Simulation summary

Task: estimate the LC-ωPBE-D3(BJ)/SMD//B3LYP-D4 result for the aqueous cleavage of the Sb-O bond of Sb(OH)2-OSb(OH)2 (a cluster model of the native oxide of a III-V compound of Sb) by water (3 additional explicit water molecules, pure water, associative pathway, not the lowest one found) (remark: this method missed its lab check; rough, as a constrained structure stands in for a saddle).
Answer: free energy of activation ΔG_act (25 °C, max. rise from reactants or any prior minimum) 84.1 kJ mol⁻¹

Task: estimate the ωB97M-V/SMD//B3LYP-D4 result for the aqueous cleavage of the Si-Si bond of Si(AsH2)(SiH3)(OH)-SiH3 (a cluster model of silicon with arsenic) by OH⁻ (3 further explicit waters, etchant at 1 mol/L, associative path) (remark: this method missed its lab check).
Answer: free energy of activation ΔG_act (25 °C, max. rise from reactants or any prior minimum) 54.6 kJ mol⁻¹, log₁₀(k_TST/s⁻¹) per bond (25 °C, [etchant] = 1 M) 3.2 and log k2 (Eyring, per bond, k2 in M⁻¹ s⁻¹, 25 °C, infinite dilution) 5.6

Q: What does LC-ωPBE-D3(BJ)/SMD//B3LYP-D4 give for the aqueous cleavage of the In-O bond of In(OH)F(H2O)-OIn(OH)2(H2O) (a cluster model of In2O3) by H2O2 (keeping its O-O bond) (3 further explicit waters, etchant at 1 mol/L, an alternative to the lowest path found, a path on which the metal first binds the new group) (remark: this method missed its lab check; the metal has fewer neighbors than in many solids, so may react far more easily than its film; the metal may hold too few waters; ωB97M-V's barriers on metals are below measured ones; forms with a further bridge, which can be much lower, were left out)?
A: The free energy of activation ΔG_act (25 °C, max. rise from reactants or any prior minimum) is 47.9 kJ mol⁻¹.

Task: estimate the ωB97M-V/SMD//B3LYP-D4 result for the aqueous cleavage of the Y-O bond of Y(OH)2(H2O)-OSi(OH)3 (a cluster model of a silicate of Y) by HCl (3 further explicit waters, etchant at 1 mol/L, its parts already together, a path on which the metal first binds the new group) (remark: this method missed its lab check; the metal has fewer neighbors than in many solids, so may react far more easily than its film; the metal may hold too few waters; ωB97M-V's barriers on metals are below measured ones; forms with a further bridge, which can be much lower, were left out).
Answer: free energy of activation ΔG_act (25 °C, max. rise from reactants or any prior minimum) 39.2 kJ mol⁻¹ and base-10 logarithm of the per-bond Eyring rate in s⁻¹ at 25 °C and a pre-associated etchant concentration of 1 mol L⁻¹ 5.9

Q: What does ωB97M-V/C-PCM//B3LYP-D4 give for the rupture of the Si–O bond of Si(SiH3)3-OH, a molecular model of silicon, by H3PO4 in aqueous medium (3 additional explicit water molecules, 1 M etchant, direct pathway without adduct formation) (remark: this method missed its lab check)?
A: The free energy of activation ΔG_act (25 °C, max. rise from reactants or any prior minimum) is 62.6 kJ mol⁻¹ and the log₁₀(k_TST/s⁻¹) per bond (25 °C, [etchant] = 1 M) is 1.8.

Q: What does DLPNO-CCSD(T)/CBS//B3LYP-D4 plus ωB97M-V/SMD solvation give for Si-H bond cleavage in SiH(SiH3)2-H (Si cluster model) by aqueous F⁻ (associative attack at 1 molar etchant, with 4 more water molecules included explicitly) (remark: this method missed its lab check)?
A: The free energy of activation ΔG_act (25 °C, max. rise from reactants or any prior minimum) is 123.2 kJ mol⁻¹ and the log₁₀(k_TST/s⁻¹) per bond (25 °C, [etchant] = 1 M) is -8.8.

Task: estimate the r²SCAN-D4/SMD//B3LYP-D4 result for hydrolysis of the Si–Si bond in the SiGe cluster model Si(GeH3)2(OH)-SiH3 in aqueous solution (3 additional explicit water molecules, pure water, direct pathway without an adduct) (remark: this method missed its lab check).
Answer: free energy of activation ΔG_act (25 °C, max. rise from reactants or any prior minimum) 102.7 kJ mol⁻¹ and decadic logarithm of the Eyring–Polanyi rate per bond in s⁻¹ at 25 °C in neat water -5.2

Task: estimate the r²SCAN-D4/SMD//B3LYP-D4 result for the aqueous cleavage of the Si-C bond of Si(OH)3-CH=CH2 (a cluster model of a low-k film, as made or after a plasma) by HF (associative attack at 1 molar etchant, with 3 more water molecules included explicitly) (remark: this method missed its lab check).
Answer: free energy of activation ΔG_act (25 °C, max. rise from reactants or any prior minimum) 111.8 kJ mol⁻¹ and log₁₀(k_TST/s⁻¹) per bond (25 °C, [etchant] = 1 M) -6.8

Q: What does r²SCAN-D4/SMD//B3LYP-D4 give for attack by H2O2, with retention of its O–O bond, that ruptures the V–O bond of a VO(OH)2-OVO(OH)2 cluster representing V2O5 in aqueous medium (3 extra explicit H2O, [etchant] = 1 M, incoming ligand coordinates to the metal first) (remark: this method missed its lab check; the metal has fewer neighbors than in many solids, so may react far more easily than its film; the metal may hold too few waters; ωB97M-V's barriers on metals are below measured ones; forms with a further bridge, which can be much lower, were left out)?
A: The free energy of activation ΔG_act (25 °C, max. rise from reactants or any prior minimum) is 56.8 kJ mol⁻¹ and the log₁₀(k_TST/s⁻¹) per bond (25 °C, [etchant] = 1 M) is 2.9.

Q: What does PBE0-D3(BJ)/SMD//B3LYP-D4 give for Hf silicate Hf-O scission by HF2⁻ (Hf(OH)3-OSi(OH)3 cluster, aqueous phase) (3 extra explicit H2O, [etchant] = 1 M, incoming ligand coordinates to the metal first) (remark: this method missed its lab check; rough, as its top isn't a saddle; the metal has fewer neighbors than in many solids, so may react far more easily than its film; the metal may hold too few waters; ωB97M-V's barriers on metals are below measured ones; forms with a further bridge, which can be much lower, were left out)?
A: The free energy of activation ΔG_act (25 °C, max. rise from reactants or any prior minimum) is 52.4 kJ mol⁻¹ and the log₁₀(k_TST/s⁻¹) per bond (25 °C, [etchant] = 1 M) is 3.6.

Q: What does r²SCAN-D4/SMD//B3LYP-D4 give for the aqueous cleavage of the Hf-O bond of Hf(OH)3-OY(OH)2(H2O) (a cluster model of doped or mixed HfO2) by HCl (3 extra explicit H2O, [preassociated etchant] = 1 M, via initial coordination of the entering group to the metal) (remark: this method missed its lab check; the metal has fewer neighbors than in many solids, so may react far more easily than its film; the metal may hold too few waters; ωB97M-V's barriers on metals are below measured ones; forms with a further bridge, which can be much lower, were left out)?
A: The free energy of activation ΔG_act (25 °C, max. rise from reactants or any prior minimum) is 67.2 kJ mol⁻¹ and the base-10 logarithm of the per-bond Eyring rate in s⁻¹ at 25 °C and a pre-associated etchant concentration of 1 mol L⁻¹ is 1.0.

Task: estimate the PBE0-D3(BJ)/SMD//B3LYP-D4 result for the aqueous cleavage of the Si-Si bond of SiH(OSiH3)(SiH3)-SiH3 (a cluster model of silicon's native oxide) by HF (associative attack at 1 molar etchant, with 3 more water molecules included explicitly) (remark: this method missed its lab check).
Answer: free energy of activation ΔG_act (25 °C, max. rise from reactants or any prior minimum) 90.0 kJ mol⁻¹ and log₁₀(k_TST/s⁻¹) per bond (25 °C, [etchant] = 1 M) -3.0

Task: estimate the ωB97M-V/C-PCM//B3LYP-D4 result for the aqueous oxidation of the Ge-Ge bond of Ge(GeH3)F2-GeH3 (a cluster model of germanium) by peracetic acid (3 further explicit waters, etchant at 1 mol/L, multistep oxidation) (remark: this method missed its lab check; ωB97M-V's barriers for Ge and SiGe are far above those from measured etch rates).
Answer: free energy of activation ΔG_act (25 °C, max. rise from reactants or any prior minimum) 122.4 kJ mol⁻¹ and log₁₀(k_TST/s⁻¹) per bond (25 °C, [etchant] = 1 M) -8.6

Task: estimate the PBE0-D3(BJ)/SMD//B3LYP-D4 result for the aqueous-phase reaction of SiH(OH)2–OSiH3 (HSQ cluster model) with HF plus H3O⁺ that breaks the Si–O bond (3 additional explicit water molecules, 1 M preassociated etchant, alternative associative pathway, not the lowest path found) (remark: this method missed its lab check).
Answer: free energy of activation ΔG_act (25 °C, max. rise from reactants or any prior minimum) 65.4 kJ mol⁻¹

Task: estimate the ωB97M-V/SMD//B3LYP-D4 result for the aqueous cleavage of the Ge-H bond of Ge(SiH3)2F-H (a cluster model of SiGe) by F⁻ (3 further explicit waters, etchant at 1 mol/L, associative path) (remark: this method missed its lab check; ωB97M-V's barriers for Ge and SiGe are far above those from measured etch rates).
Answer: free energy of activation ΔG_act (25 °C, max. rise from reactants or any prior minimum) 153.4 kJ mol⁻¹, log₁₀(k_TST/s⁻¹) per bond (25 °C, [etchant] = 1 M) -14.1 and log k2 (Eyring, per bond, k2 in M⁻¹ s⁻¹, 25 °C, infinite dilution) -14.1

Q: What does ωB97M-V/SMD//B3LYP-D4 give for aqueous Si-Cl scission on post-halogen-etch Si (SiH(SiH3)2-Cl cluster) with F⁻ as the attacking species (associative attack at 1 molar etchant, with 3 more water molecules included explicitly) (remark: this method missed its lab check; rough, as its top isn't a saddle)?
A: The free energy of activation ΔG_act (25 °C, max. rise from reactants or any prior minimum) is 31.2 kJ mol⁻¹ and the log₁₀(k_TST/s⁻¹) per bond (25 °C, [etchant] = 1 M) is 7.3.

Task: estimate the PBE0-D3(BJ)/SMD//B3LYP-D4 result for aqueous-phase Si–O bond cleavage by H2O, aided by H3PO4, in the SiO_xN_y model cluster Si(NH2)2(OH)-OSiH3 (associative attack at 1 molar etchant, with 3 more water molecules included explicitly) (remark: this method missed its lab check; probably overstates the barrier, as another protonated group would leave first).
Answer: free energy of activation ΔG_act (25 °C, max. rise from reactants or any prior minimum) 57.6 kJ mol⁻¹ and log₁₀(k_TST/s⁻¹) per bond (25 °C, [etchant] = 1 M) 2.7

Task: estimate the r²SCAN-D4/SMD//B3LYP-D4 result for the aqueous cleavage of the Ge-Si bond of Ge(OSiH3)2(SiH3)-SiH3 (a cluster model of SiGe under its native oxide) by F⁻ (explicit solvation by 3 further H2O, 1 mol dm⁻³ etchant, associative mechanism as an alternative to the lowest route found) (remark: this method missed its lab check; rough, as a constrained structure stands in for a saddle; ωB97M-V's barriers for Ge and SiGe are far above those from measured etch rates).
Answer: free energy of activation ΔG_act (25 °C, max. rise from reactants or any prior minimum) 135.6 kJ mol⁻¹

Task: estimate the DLPNO-CCSD(T)/CBS//B3LYP-D4 plus ωB97M-V/SMD solvation result for Si-C bond breaking by acid hydrolysis (H3O⁺, aqueous) in the SiF3-CH3 cluster model of a low-dielectric-constant organosilicate (associative attack at 1 molar etchant, with 4 more water molecules included explicitly) (remark: this method missed its lab check; probably too high, as the hydronium must stay beside the bond).
Answer: free energy of activation ΔG_act (25 °C, max. rise from reactants or any prior minimum) 183.4 kJ mol⁻¹ and log₁₀(k_TST/s⁻¹) per bond (25 °C, [etchant] = 1 M) -19.3

Task: estimate the ωB97M-V/SMD//B3LYP-D4 result for the aqueous cleavage of the Ti-N bond of TiF3-NH2 (a cluster model of the oxidised surface of a nitride of Ti) by HF with H3O⁺ (3 further explicit waters, etchant at 1 mol/L, its parts already together, a path on which the metal first binds the new group) (remark: this method missed its lab check; the metal has fewer neighbors than in many solids, so may react far more easily than its film; the metal may hold too few waters; ωB97M-V's barriers on metals are below measured ones).
Answer: free energy of activation ΔG_act (25 °C, max. rise from reactants or any prior minimum) 62.4 kJ mol⁻¹ and base-10 logarithm of the per-bond Eyring rate in s⁻¹ at 25 °C and a pre-associated etchant concentration of 1 mol L⁻¹ 1.9

Q: What does PBE0-D3(BJ)/SMD//B3LYP-D4 give for the aqueous cleavage of the Si-N bond of Si(NH2)3-N(SiH3)2 (a cluster model of silicon nitride) by HO2⁻ (keeping its O-O bond) (associative attack at 1 molar etchant, with 3 more water molecules included explicitly) (remark: this method missed its lab check; ωB97M-V's Si-N barriers are far below those from measured etch rates)?
A: The free energy of activation ΔG_act (25 °C, max. rise from reactants or any prior minimum) is 66.7 kJ mol⁻¹ and the log₁₀(k_TST/s⁻¹) per bond (25 °C, [etchant] = 1 M) is 1.1.

Task: estimate the PBE0-D3(BJ)/SMD//B3LYP-D4 result for the aqueous oxidation of the Si-Si bond of Si(OSiH3)3-SiH3 (a cluster model of silicon under its native oxide) by HO2⁻ (3 further explicit waters, etchant at 1 mol/L, multistep oxidation) (remark: this method missed its lab check; rough, as its top isn't a saddle).
Answer: free energy of activation ΔG_act (25 °C, max. rise from reactants or any prior minimum) 40.1 kJ mol⁻¹ and log₁₀(k_TST/s⁻¹) per bond (25 °C, [etchant] = 1 M) 5.8

Task: estimate the PBE0-D3(BJ)/SMD//B3LYP-D4 result for the attack of an F⁻ ion on GeH(GeH3)2–H (a cluster mimicking germanium) with Ge–H bond cleavage under aqueous conditions (3 additional explicit water molecules, 1 M etchant, direct pathway without adduct formation) (remark: this method missed its lab check; ωB97M-V's barriers for Ge and SiGe are far above those from measured etch rates).
Answer: free energy of activation ΔG_act (25 °C, max. rise from reactants or any prior minimum) 166.8 kJ mol⁻¹ and log₁₀(k_TST/s⁻¹) per bond (25 °C, [etchant] = 1 M) -16.4

Task: estimate the PBE0-D3(BJ)/SMD//B3LYP-D4 result for Ge-Sn bond breaking by HF2⁻(aq) in GeSn modeled as a Ge(OH)3-SnH3 cluster (associative attack at 1 molar etchant, with 3 more water molecules included explicitly) (remark: this method missed its lab check).
Answer: free energy of activation ΔG_act (25 °C, max. rise from reactants or any prior minimum) 110.4 kJ mol⁻¹ and log₁₀(k_TST/s⁻¹) per bond (25 °C, [etchant] = 1 M) -6.5

Task: estimate the LC-ωPBE-D3(BJ)/SMD//B3LYP-D4 result for the cleavage of the Si–O bond by H3PO4 in water for the Si(OH)3-OSiH3 cluster model of SiO2 (explicit solvation by 3 further H2O, 1 mol dm⁻³ etchant, associative mechanism as an alternative to the lowest route found) (remark: this method missed its lab check).
Answer: free energy of activation ΔG_act (25 °C, max. rise from reactants or any prior minimum) 83.2 kJ mol⁻¹

Q: What does r²SCAN-D4/SMD//B3LYP-D4 give for Si-C cleavage by OH⁻(aq) in Si(OH)3-C(SiH3)3 (cluster model for SiC or SiCO) (associative attack at 1 molar etchant, with 3 more water molecules included explicitly) (remark: this method missed its lab check)?
A: The free energy of activation ΔG_act (25 °C, max. rise from reactants or any prior minimum) is 65.9 kJ mol⁻¹ and the log₁₀(k_TST/s⁻¹) per bond (25 °C, [etchant] = 1 M) is 1.3.

Q: What does ωB97M-V/SMD//B3LYP-D4 give for the nucleophilic cleavage of the Si–Si bond by HO2⁻(aq) (O–O intact) in the silicon model cluster Si(SiH3)(OH)2-SiH3 (associative attack at 1 molar etchant, with 3 more water molecules included explicitly) (remark: this method missed its lab check)?
A: The free energy of activation ΔG_act (25 °C, max. rise from reactants or any prior minimum) is 25.9 kJ mol⁻¹ and the log₁₀(k_TST/s⁻¹) per bond (25 °C, [etchant] = 1 M) is 8.2.

Task: estimate the ωB97M-V/C-PCM//B3LYP-D4 result for Si-Si oxidation in Si(SiH3)F2-SiH3 (Si cluster model) by aqueous H2O2 + NH3 (multi-step oxidation pathway, 3 extra explicit waters, 1 mol L⁻¹ pre-associated etchant) (remark: this method missed its lab check).
Answer: free energy of activation ΔG_act (25 °C, max. rise from reactants or any prior minimum) 34.5 kJ mol⁻¹ and base-10 logarithm of the per-bond Eyring rate in s⁻¹ at 25 °C and a pre-associated etchant concentration of 1 mol L⁻¹ 6.7

Task: estimate the r²SCAN-D4/SMD//B3LYP-D4 result for the aqueous cleavage of the Si-N bond of Si(NH2)2F-NHSiH3 (a cluster model of silicon nitride) by acid hydrolysis with H3O⁺ (no further explicit waters, etchant at 1 mol/L, associative path) (remark: this method missed its lab check; probably overstates the barrier, as another protonated group would leave first; a lower path may exist; with so few waters the separated reactants lie too high, so the etchant seems too reactive; ωB97M-V's Si-N barriers are far below those from measured etch rates).
Answer: free energy of activation ΔG_act (25 °C, max. rise from reactants or any prior minimum) 120.8 kJ mol⁻¹ and log₁₀(k_TST/s⁻¹) per bond (25 °C, [etchant] = 1 M) -8.4

Q: What does ωB97M-V/C-PCM//B3LYP-D4 give for the aqueous cleavage of the Si-O bond of Si(CH3)3-OSi(OH)3 (a cluster model of a silylated oxide or low-k film) by water (helped by NH3) (3 further explicit waters, etchant at 1 mol/L, an alternative to the lowest path found, associative path) (remark: this method missed its lab check)?
A: The free energy of activation ΔG_act (25 °C, max. rise from reactants or any prior minimum) is 106.4 kJ mol⁻¹.

Q: What does LC-ωPBE-D3(BJ)/SMD//B3LYP-D4 give for the aqueous cleavage of the Si-O bond of Si(CH3)-O at a corner of the cage Si4O6, whose other corners bear H (a cluster model of a low-k organosilicate) by acid hydrolysis with H3O⁺ (3 additional explicit water molecules, 1 M etchant, direct pathway without adduct formation) (remark: this method missed its lab check; probably too high, as the hydronium must stay beside the bond)?
A: The free energy of activation ΔG_act (25 °C, max. rise from reactants or any prior minimum) is 76.6 kJ mol⁻¹ and the log₁₀(k_TST/s⁻¹) per bond (25 °C, [etchant] = 1 M) is -0.6.

Task: estimate the LC-ωPBE-D3(BJ)/SMD//B3LYP-D4 result for the aqueous cleavage of the Sn-O bond of Sn(OH)2F-OSn(OH)3 (a cluster model of SnO2) by F⁻ (3 further explicit waters, etchant at 1 mol/L, a path on which the metal first binds the new group) (remark: this method missed its lab check; the metal has fewer neighbors than in many solids, so may react far more easily than its film; the metal may hold too few waters; ωB97M-V's barriers on metals are below measured ones; forms with a further bridge, which can be much lower, were left out).
Answer: free energy of activation ΔG_act (25 °C, max. rise from reactants or any prior minimum) 54.7 kJ mol⁻¹ and log₁₀(k_TST/s⁻¹) per bond (25 °C, [etchant] = 1 M) 3.2